Co2ZnSn4 (R-3m, #166), neutral point defect Zn(Sn) (9-fold site), simulation box of 28 atoms by DFT-HSE06 => N(E) within ~0.4 eV of EF 0.406 states/eV per atom
ScHfPt4In2 (P-6m2) by DFT-HSE06 => N(E) within ~0.4 eV of EF 0.433 states/eV per atom
Y3NbRu4 (P4/mmm), neutral Ru vacancy (9-fold site), 32-atom cell by DFT-r2SCAN => N(E) within ~0.4 eV of EF 0.571 states/eV per atom
HfSTe (P-3m1, #164), point defect Bi(Te), substituted fraction x = 1/8 by r2SCAN-L => N(E) within ~0.4 eV of EF 0.304 states/eV per atom
PbTe3 (P4/nmm, #129), point defect Al(Pb), substituted fraction x = 1/8 by DFT (LDA) => N(E) within ~0.4 eV of EF 0.453 states/eV per atom
ZrZnInAl (Pmmm, #47), neutral point defect In(Al), simulation box of 32 atoms by DFT-r2SCAN => N(E) within ~0.4 eV of EF 0.255 states/eV per atom
Hf2Ti2VN5 (R-3m), P substituting for N (next to 6 Hf), 20% P by DFT-PBEsol => N(E) within ~0.4 eV of EF 0.552 states/eV per atom
Y4CS3 (I4/mmm), N substituting for S (site 1 of 2), 1 in 12 by DFT-r2SCAN => N(E) within ~0.4 eV of EF 0.260 states/eV per atom
WTiMo2Se8 (Cm, #8), point defect Sb(Se) (site 4 of 8), substituted fraction x = 1/16 by optB88-vdW => N(E) within ~0.4 eV of EF 0.356 states/eV per atom
BaPd6Ge4 (P-6m2, #187), point defect Si(Ge) (9-fold site), substituted fraction x = 1/12 by DFT-HSE06 => N(E) within ~0.4 eV of EF 0.343 states/eV per atom
Zr2Ta2WC5 (Cm, #8), neutral point defect V(Zr) (site 1 of 2), simulation box of 30 atoms by DFT-PBEsol => N(E) within ~0.4 eV of EF 0.260 states/eV per atom
SrMg8Ir4 (I4/mmm), neutral Mg interstitial, 52-atom cell by DFT-r2SCAN => N(E) within ~0.4 eV of EF 0.567 states/eV per atom